DFT (PBE) predicts that the (11-20) NRu2 surface [R-3m] (4.1 Å slab) has an average distance from each atom to its closest neighbor of 1.863 angstrom, a slab thickness between the outermost nuclei of 4.149 angstrom and a minimum nearest-neighbour distance of 1.828 angstrom.
DFT (PBEsol) gives the (100) AuCu surface [Pmmn] (5.6 Å slab) an average distance from each atom to its closest neighbor of 2.523 angstrom, a slab thickness between the outermost nuclei of 4.166 angstrom and a minimum nearest-neighbour distance of 2.491 angstrom.
DFT (PBEsol) gives the (100) MoW4 surface [C2/m] (6.4 Å slab) an average distance from each atom to its closest neighbor of 2.607 angstrom, a slab thickness between the outermost nuclei of 4.851 angstrom and a minimum nearest-neighbour distance of 2.560 angstrom.
PBE+D3(BJ) predicts that a free-standing 2D crystal of Mo3SSe4Te [Cm] (thickness of 2 layers) has an average distance from each atom to its closest neighbor of 2.504 angstrom, a height difference Δz between the highest and lowest atoms of 10.03 angstrom and an average layer spacing d_avg of 6.438 angstrom.
r2SCAN meta-GGA predicts that the (010) AlGaIn4N6 surface [Cm] (10.2 Å slab) has an average distance from each atom to its closest neighbor of 1.981 angstrom, a slab thickness between the outermost nuclei of 8.471 angstrom and a minimum nearest-neighbour distance of 1.868 angstrom.
DFT-LDA gives the (11-20) surface of TaWN2 [P3m1] (4.5 Å film) an average distance from each atom to its closest neighbor of 1.983 angstrom, a slab thickness between the outermost nuclei of 3.284 angstrom and a minimum nearest-neighbour distance of 1.927 angstrom.
DFT (PBEsol) gives the (010) surface of Ru2SnSeS2 [Pc] (18.1 Å film) an average distance from each atom to its closest neighbor of 2.345 angstrom, a slab thickness between the outermost nuclei of 16.81 angstrom and a minimum nearest-neighbour distance of 2.201 angstrom.
DFT (PBE) gives the (110) Mo surface (11.2 Å slab) an average distance from each atom to its closest neighbor of 2.661 angstrom, a slab thickness between the outermost nuclei of 8.736 angstrom and a minimum nearest-neighbour distance of 2.643 angstrom.
DFT (PBEsol) predicts that a free-standing 2D crystal of AlGa4In7Se10Te2 has an average distance from each atom to its closest neighbor of 2.548 angstrom, a height difference Δz between the highest and lowest atoms of 5.404 angstrom, a lattice parameter along the a axis of 7.875 angstrom, a b of 10.40 angstrom, a mean interatomic distance between indium and its 4 nearest neighbouring atoms of 2.668 angstrom and a mean interatomic distance between aluminum and its 4 nearest neighbouring atoms of 2.548 angstrom.
DFT (PBE) gives the (100) D022-Ga3Ti surface (7.6 Å slab) an average distance from each atom to its closest neighbor of 2.712 angstrom, a slab thickness between the outermost nuclei of 5.939 angstrom and a minimum nearest-neighbour distance of 2.671 angstrom.
DFT (PBE) gives the (110) Se4SnTi surface [Imma] (5.3 Å slab) an average distance from each atom to its closest neighbor of 2.512 angstrom, a slab thickness between the outermost nuclei of 3.675 angstrom and a minimum nearest-neighbour distance of 2.411 angstrom.
DFT (PBEsol) gives a free-standing 2D crystal of HfS4SeSn2Te an average distance from each atom to its closest neighbor of 2.589 angstrom, a height difference Δz between the highest and lowest atoms of 3.383 angstrom, a lattice parameter along the a axis of 3.661 angstrom, a b of 19.73 angstrom, a mean interatomic distance between sulfur and its 3 nearest neighbouring atoms of 2.571 angstrom and a mean interatomic distance between tellurium and its 3 nearest neighbouring atoms of 2.923 angstrom.
rev-vdW-DF2 gives a free-standing 2D crystal of BP [Fmm2] (thickness of 2 layers) an average distance from each atom to its closest neighbor of 1.854 angstrom, a height difference Δz between the highest and lowest atoms of 3.699 angstrom and an average layer spacing d_avg of 3.699 angstrom.
DFT (PBEsol) predicts that the (100) AsNiRh surface [P4/nmm] (5.3 Å slab) has an average distance from each atom to its closest neighbor of 2.353 angstrom, a slab thickness between the outermost nuclei of 3.665 angstrom and a minimum nearest-neighbour distance of 2.314 angstrom.
DFT (PBE) predicts that the (0001) surface of GaP [R-3m] (19.3 Å film) has an average distance from each atom to its closest neighbor of 2.329 angstrom, a slab thickness between the outermost nuclei of 16.93 angstrom and a minimum nearest-neighbour distance of 2.232 angstrom.
r2SCAN meta-GGA predicts that the (101) surface of Th3Si2 [P4/mbm] (5.4 Å film) has an average distance from each atom to its closest neighbor of 2.768 angstrom, a slab thickness between the outermost nuclei of 4.434 angstrom and a minimum nearest-neighbour distance of 2.428 angstrom.
DFT (PBE) gives the (100) surface of RuIrCo [Imm2] (5.4 Å film) an average distance from each atom to its closest neighbor of 2.506 angstrom, a slab thickness between the outermost nuclei of 3.729 angstrom and a minimum nearest-neighbour distance of 2.490 angstrom.
DFT (PBE) gives the (11-20) surface of Al3PAsSb [P3m1] (6.2 Å film) an average distance from each atom to its closest neighbor of 2.452 angstrom, a slab thickness between the outermost nuclei of 5.008 angstrom and a minimum nearest-neighbour distance of 2.343 angstrom.
DFT (PBEsol) gives the (11-20) surface of TaSiC2 [P63mc] (8.0 Å film) an average distance from each atom to its closest neighbor of 1.904 angstrom, a slab thickness between the outermost nuclei of 6.599 angstrom and a minimum nearest-neighbour distance of 1.810 angstrom.
DFT (PBEsol) predicts that the (010) CSi4 surface [C2/m] (7.0 Å slab) has an average distance from each atom to its closest neighbor of 1.981 angstrom, a slab thickness between the outermost nuclei of 6.395 angstrom and a minimum nearest-neighbour distance of 1.416 angstrom.
PBE+D3(BJ) gives a free-standing 2D crystal of SSe3Sn2 [Pm] (thickness of 3 layers) an average distance from each atom to its closest neighbor of 2.662 angstrom, a height difference Δz between the highest and lowest atoms of 15.20 angstrom and an average layer spacing d_avg of 5.993 angstrom.
DFT (PBEsol) predicts that the (11-20) AsCdPSn surface [R3m] (8.5 Å slab) has an average distance from each atom to its closest neighbor of 2.544 angstrom, a slab thickness between the outermost nuclei of 7.540 angstrom and a minimum nearest-neighbour distance of 2.515 angstrom.
r2SCAN meta-GGA predicts that the (110) AlAs surface (4.0 Å slab) has an average distance from each atom to its closest neighbor of 2.385 angstrom, a slab thickness between the outermost nuclei of 2.429 angstrom and a minimum nearest-neighbour distance of 2.385 angstrom.
PBE+D3(BJ) gives a free-standing 2D crystal of Mo2S7SeW2 [Pm] (thickness of 2 layers) an average distance from each atom to its closest neighbor of 2.413 angstrom, a height difference Δz between the highest and lowest atoms of 9.455 angstrom and an average layer spacing d_avg of 6.119 angstrom.